Simulation summary

Crystal	Symmetry	System	Method	Remark	Activation energy for vacancy-mediated diffusion at equilibrium, referenced to the most stable site [eV]
Cu	No. 225	Fe impurity	optB86b-vdW on r2SCAN geometries	the same calculation in r2SCAN missed its lab check on differences between solutes	1.92
Rh	No. 225	Cu impurity	DFT (r2SCAN)	this method missed its lab check on differences between solutes	3.46
Mo	Im-3m	dissolved Si	PBEsol on r2SCAN geometries	the same calculation in r2SCAN missed its lab check on differences between solutes	4.14
Zr	No. 194	W impurity	RPBE on r2SCAN geometries	the same calculation in r2SCAN missed its lab check on differences between solutes	2.69
Ti	P63/mmc	dissolved Cu	DFT (r2SCAN)	this method missed its lab check on differences between solutes	3.17
W	No. 223	Co impurity	RPBE on r2SCAN geometries	the same calculation in r2SCAN missed its lab check on differences between solutes	6.17
Ru	No. 194	Si impurity	RPBE on r2SCAN geometries	the same calculation in r2SCAN missed its lab check on differences between solutes	3.94
Ta	Im-3m	dissolved Ru	DFT (r2SCAN)	this method missed its lab check on differences between solutes	4.88